DFT results

## TiSnS4 (P3m1)
PBE+D3(BJ) results
lattice constant a: 3.530 Å
lattice constant c: 11.48 Å
density: 3.953 g/cm³
mean distance to the nearest neighbour: 2.497 Å
shortest distance from Sn to its first shell of neighbours: 2.544 Å
longest distance from Sn to its first shell of neighbours: 2.547 Å

## In6As5Sb (Cm)
HSEsol results
remark: doubtful: the step to a band edge, which was taken from another method's bands, may not hold here
calculated band gap: 0.00 eV

## ordered Mg0.2Zn0.8S0.6Se0.4 (R3m)
DFT (PBE) results
hole mass (harmonic mean over directions): 0.386 m_e

## NaFeO2 (sodium ferrite) (R-3m), spins alternating (11-20) planes
WC results
remark: doubtful: it includes the strain energy of another functional's geometry
energy relative to the ferromagnetic start: 32.53 meV per Fe atom

## ordered W0.5Mo0.5O3 (P4mm), -0.8% biaxial strain in the (001) plane
PET-OMat-S (machine-learned potential) results
volume: 14.2 Å³ per atom

## TiMoN (Fdd2)
DFT (PBEsol) results
volume: 11.8 Å³ per atom

## Sb6Al2N7P (Cm)
PET-OMat-S (machine-learned potential) results
shear modulus (Hill average): 29.18 GPa
Young's modulus (Hill average): 76.08 GPa

## ordered InP0.5As0.5 (R3m), +1.2% biaxial strain in the (0001) plane
PBE+D3(BJ) results
energy relative to the unstrained cell: 2.906 meV/atom
mean in-plane stress, positive in tension: 1.385 GPa

## ordered Hf0.5Zr2.5Ti2Si3 (Amm2)
PET-OMAD-S (machine-learned potential) results
lowest optical phonon at the zone centre (negative if imaginary): 71.76 cm⁻¹

## Al4PAs3 (Cm)
PET-MAD-S 1.6 (machine-learned potential) results
volume: 22.3 Å³ per atom

## MnFePtNi (Pmmm), +0.8% uniaxial strain along [100]
r2SCAN meta-GGA results
net magnetic moment: 2.02 μB per atom

## ordered NaMnAs0.5Sb0.5 (P4mm)
DFT (PBEsol) results
formation energy: -0.26 eV per atom